First-principles data

aluminum (Fm-3m), randomly distributed substitutional Mg on Al sites, defect-to-lattice-site ratio 5.8:100
functional: DFT-PBEsol
volumetric mass density: 2.71 g/cm3
volumetric strain with respect to the ideal crystal with an equal number of sites (error bar of at least 0.5 percentage points): 1.5 %

ruthenium aluminide (Pm-3m), randomly distributed substitutional Pt on Ru sites, c = 11.8/100 per lattice site, or 24% relative to Ru sites only
functional: DFT-PBEsol
volumetric mass density: 9.36 g/cm3
volumetric strain with respect to the ideal crystal with an equal number of sites (error bar of at least 0.5 percentage points): 1.0 %

monoclinic HfO2, space group P21/c, with Ba on 6.25% and W on 6.25% of cation sites, stress-free, Hf28Ba2W2O64 SQS supercell, one configuration
functional: r²SCAN+rVV10
crystallographic density: 9.692 g/cm3
effective polar phonon frequency ω_eff: 298 1/cm

Mo (Im-3m), randomly placed W atoms on Mo sites, 12.0 per 100 lattice sites
functional: DFT-PBEsol
volumetric mass density: 11.6 g/cm3
volumetric strain with respect to the ideal crystal with an equal number of sites (error bar of at least 0.5 percentage points): 0.2 %

ScAl (Pm-3m), anti-site disordering, long-range order parameter S = 0.00 (S = 1 fully ordered, S = 0 fully random), ferromagnetic starting moments
functional: DFT-PBEsol
remark: the lattice partly rebuilt itself on relaxing; a cell changed shape, which a film might not allow; relaxed without spin
volumetric mass density: 3.02 g/cm3
volumetric strain with respect to the ideal crystal with an equal number of sites (error bar of at least 0.5 percentage points): 5.0 %

CuAl2 (I4/mcm), randomly placed S atoms on Al sites, 6.2 per 100 lattice sites, or 9% of the Al sites
functional: DFT-PBEsol
remark: many defects may have changed form on relaxing
volumetric mass density: 4.47 g/cm3
volumetric strain with respect to the ideal crystal with an equal number of sites (error bar of at least 0.5 percentage points): 1.3 %

amorphous Co35Mo65, melt-quenched, begun with parallel moments
functional: DFT-PBEsol
remark: a learned potential made the glass
mass-to-volume ratio m/V: 10.1 g/cm3

zirconium disilicide (Cmcm), randomly distributed substitutional Cl on Si sites, c = 5.9/100 per lattice site, or 9% relative to Si sites only
functional: DFT-PBEsol
volumetric mass density: 4.93 g/cm3
volumetric strain with respect to the ideal crystal with an equal number of sites (error bar of at least 0.5 percentage points): 2.3 %